DFT-LDA gives FeV2W [Fm-3m] (remark: doubtful: the average over energy may be far from the value at the Fermi level itself, and can even change the other way) a D(E) averaged from about 0.4 eV below to about 0.4 eV above E_F of 0.873 states/eV per atom. WC gives BaLi3O12Ta4 [Im-3] a D(E) averaged from about 0.4 eV below to about 0.4 eV above E_F of 0.137 states/eV per atom. DFT-LDA predicts that Sb on the Te site (site 4 of 5) in Ge2Sc2Te5 [R3m] (1 in 20) has a D(E) averaged from about 0.4 eV below to about 0.4 eV above E_F of 0.224 states/eV per atom. r²SCAN+D3(BJ) predicts that a neutral vacancy on the Se sublattice (site 1 of 6) in Hf3Se6Te4Zr2 [P3m1] (45-atom cell) has a D(E) averaged from about 0.4 eV below to about 0.4 eV above E_F of 0.316 states/eV per atom. DFT (PBEsol) predicts that a neutral vacancy on the La sublattice in LaO3Ti [P-1] (30-atom cell) (remark: doubtful: the average over energy may be far from the value at the Fermi level itself, and can even change the other way) has a D(E) averaged from about 0.4 eV below to about 0.4 eV above E_F of 0.174 states/eV per atom. GAM predicts that Sc on the Sr site (4-fold site) in CaSi6Sr9 [C2/m] (1 in 18) has a D(E) averaged from about 0.4 eV below to about 0.4 eV above E_F of 0.625 states/eV per atom. r2SCAN meta-GGA predicts that a neutral Y vacancy (3-fold site) in Y10Ga3As3 [P-62m] (32-atom cell) has a D(E) averaged from about 0.4 eV below to about 0.4 eV above E_F of 0.645 states/eV per atom. MS-B86bl gives a neutral Pt-on-Zn antisite in HfRhPtZn [I-4m2] (32-atom cell) a D(E) averaged from about 0.4 eV below to about 0.4 eV above E_F of 0.304 states/eV per atom. DFT (PBEsol) gives In substituting for Pd (6-fold site) in La6Pd13Zn4 [Im-3m] (1 in 26) a D(E) averaged from about 0.4 eV below to about 0.4 eV above E_F of 0.382 states/eV per atom. vdW-DF2 gives CPRu2Sc [Cmcm] a D(E) averaged from about 0.4 eV below to about 0.4 eV above E_F of 0.435 states/eV per atom. r2SCAN meta-GGA predicts that Al on the B site in BCo2HfRu [P2/m] (1 in 6) (remark: doubtful: the average over energy may be far from the value at the Fermi level itself, and can even change the other way) has a D(E) averaged from about 0.4 eV below to about 0.4 eV above E_F of 0.385 states/eV per atom and a degree of spin polarisation around E_F of -38.25 %. HSE06 hybrid DFT gives Hf substituting for Cu in La2Cu2O5 [Pbam] (1 in 8) a D(E) averaged from about 0.4 eV below to about 0.4 eV above E_F of 0.162 states/eV per atom. HISS gives a neutral Pd antisite on the Ag site (next to 2 Ag, 8 Pd and 2 Sn) in Ag5Pd6Sn [P2/m] (24-atom cell) a D(E) averaged from about 0.4 eV below to about 0.4 eV above E_F of 0.205 states/eV per atom. WC predicts that AsSc5Te5 [C2/m] has a D(E) averaged from about 0.4 eV below to about 0.4 eV above E_F of 0.400 states/eV per atom. r²SCAN+SOC predicts that a neutral vacancy on the Ag sublattice (next to 10 Ag and 2 Pt) in Ag7Pt [Fm-3m] (32-atom cell) has a D(E) averaged from about 0.4 eV below to about 0.4 eV above E_F of 0.246 states/eV per atom. r2SCAN meta-GGA predicts that Li on the Au site (next to 12 Au) in Au3Ni [P4/mmm] (1 in 24) has a D(E) averaged from about 0.4 eV below to about 0.4 eV above E_F of 0.846 states/eV per atom. rMS-RPBEl gives Ga on the Pd site in Pd2Ti [I4/mmm] (1 in 18) a D(E) averaged from about 0.4 eV below to about 0.4 eV above E_F of 0.552 states/eV per atom. r2SCAN meta-GGA predicts that Re on the Ti site in NiAs-type SeTi [P63/mmc] (1 in 18) has a D(E) averaged from about 0.4 eV below to about 0.4 eV above E_F of 0.708 states/eV per atom. DFT (PBEsol) gives Ca on the Y site (14-fold site) in Ag5AuY6 [P2/m] (1 in 12) a D(E) averaged from about 0.4 eV below to about 0.4 eV above E_F of 0.732 states/eV per atom. DFT (PBEsol) gives Pb on the Ge site in GeSc [Pnma] (12.5% Pb) a D(E) averaged from about 0.4 eV below to about 0.4 eV above E_F of 0.520 states/eV per atom. HSE12s gives MoN6Ta2W3 [Cm] a D(E) averaged from about 0.4 eV below to about 0.4 eV above E_F of 0.390 states/eV per atom. DFT-LDA gives a neutral vacancy on the Ni sublattice in La2N2Ni [I4/mmm] (25-atom cell) a D(E) averaged from about 0.4 eV below to about 0.4 eV above E_F of 0.383 states/eV per atom. DFT (PBEsol) gives Zn substituting for Hf in rock-salt HfN [Fm-3m] (1 in 16) a D(E) averaged from about 0.4 eV below to about 0.4 eV above E_F of 0.280 states/eV per atom. DFT (PBEsol) predicts that Ir12ScV3 [Im-3m] has a D(E) averaged from about 0.4 eV below to about 0.4 eV above E_F of 0.642 states/eV per atom and an E_mix (ref. VIr3 and ScIr3, both Pm-3m) of -19.28 meV/atom. v2-sregTM gives a neutral native Sr interstitial in Ag2Al7CaSr2 [C2/m] (36-atom cell) a D(E) averaged from about 0.4 eV below to about 0.4 eV above E_F of 0.391 states/eV per atom. rVV10 gives Al7CeInPd2 [Cm] a D(E) averaged from about 0.4 eV below to about 0.4 eV above E_F of 0.670 states/eV per atom, a degree of spin polarisation around E_F of 45.71 % and a maximum site-projected spin moment of 0.720 μ_B. r²SCAN+SOC predicts that a neutral vacancy on the W sublattice in IrMoRhW [Pmmm] (32-atom cell) has a D(E) averaged from about 0.4 eV below to about 0.4 eV above E_F of 0.655 states/eV per atom. DFT-LDA gives Ir2ZnGa [Fm-3m] (remark: doubtful) a D(E) averaged from about 0.4 eV below to about 0.4 eV above E_F of 0.321 states/eV per atom. DFT (PBEsol) predicts that Cr on the vanadium site in AgGaV [P4/nmm] (1 in 8) has a D(E) averaged from about 0.4 eV below to about 0.4 eV above E_F of 0.470 states/eV per atom. DFT (PBEsol) gives a neutral vacancy on the Co sublattice in Al6Co2Rh3Ru [P4/mmm] (48-atom cell) a D(E) averaged from about 0.4 eV below to about 0.4 eV above E_F of 0.384 states/eV per atom, a degree of spin polarisation around E_F of 1.82 %, a M_tot per cell of 0.381 μ_B and a maximum site-projected spin moment of 0.199 μ_B. GAM predicts that Pt3Al [I4/mcm] has a D(E) averaged from about 0.4 eV below to about 0.4 eV above E_F of 0.613 states/eV per atom. r²SCAN+rVV10 gives Cd on the Rh site in CsCl-type InRh (1 in 16) a D(E) averaged from about 0.4 eV below to about 0.4 eV above E_F of 0.498 states/eV per atom.